Computed values

| Crystal | Space group | System | Method | Result |
|---|---|---|---|---|
| Ti$_{6}$O | P$\bar{3}$1m | ε$_{biax}$ = -2% in the (11$\bar{2}$0) plane | hybrid DFT (HSE06) | density of states N(E) averaged over approximately E$_{F}$ ± 0.2 eV 0.446 states/eV per atom; strain-induced change in total energy 11.40 meV atom⁻¹; mean in-plane stress (negative in compression) -6.170 GPa |
| V3W5 | Im-3m | on the lattice of Ta3W5 | hybrid DFT (HSE06) | density of states N(E) averaged over approximately E$_{F}$ ± 0.2 eV 0.474 states/eV per atom |
| YSi2 | P6/mmm | +1.2% uniaxial strain along [1-100] | DFT (LDA) | density of states N(E) averaged over approximately E$_{F}$ ± 0.2 eV 0.568 states/eV per atom; avg. Fermi velocity v$_{F}$ 6.917 10⁵ m/s; tension-positive uniaxial stress -1.431 GPa |
| Nb$_{2}$Ta$_{2}$CN$_{2}$ | Imm2 | - | HSE03 | density of states N(E) averaged over approximately E$_{F}$ ± 0.2 eV 0.377 states/eV per atom |
| NbAgCu$_{4}$ | F$\bar{4}$3m | - | DFT (LDA) | density of states N(E) averaged over approximately E$_{F}$ ± 0.2 eV 0.443 states/eV per atom |
| Pb3Si | Pmma | - | r2SCAN+SOC | density of states N(E) averaged over approximately E$_{F}$ ± 0.2 eV 0.170 states/eV per atom |
| Sc$_{4}$SbTe$_{4}$ | C2/m | -3% [001] uniaxial strain | DFT (LDA) | density of states N(E) averaged over approximately E$_{F}$ ± 0.2 eV 0.360 states/eV per atom; strain-induced change in total energy 5.087 meV atom⁻¹; tension-positive uniaxial stress -2.132 GPa |
| NbTaAl$_{6}$ | C2/m | - | MS-B86bl | density of states N(E) averaged over approximately E$_{F}$ ± 0.2 eV 0.153 states/eV per atom |
| BaMgGa | P4/nmm | - | vdW-DF3-opt1 | density of states N(E) averaged over approximately E$_{F}$ ± 0.2 eV 0.779 states/eV per atom |
| AuSn$_{2}$In | I$\bar{4}$m2 | keeping the AuAg$_{2}$In lattice | optB88-vdW | density of states N(E) averaged over approximately E$_{F}$ ± 0.2 eV 0.354 states/eV per atom |
| CaLaPd$_{2}$Sb$_{2}$ | P$\bar{3}$m1 | keeping the BaLaPd$_{2}$Sb$_{2}$ lattice | hybrid DFT (HSE06) | density of states N(E) averaged over approximately E$_{F}$ ± 0.2 eV 0.234 states/eV per atom |
| MoSiC$_{2}$ | P3m1 | - | DFT-PBEsol | density of states N(E) averaged over approximately E$_{F}$ ± 0.2 eV 0.422 states/eV per atom; G$_{VRH}$ 84.86 GPa; Hill-averaged Young's modulus 226.7 GPa; C11 344.0 GPa; C12 157.9 GPa; C13 152.0 GPa |